{"formula": "PbNb2O6", "sg": "R3", "xc": "RPBE", "theoretical E_g^dir [eV]": 2.788}
{"formula": "Mg7SeTe6", "sg": "No. 166", "case": "+1.2% isotropic strain within the (0001) plane", "xc": "PBEsol+D3(BJ)", "theoretical E_g^dir [eV]": 1.056}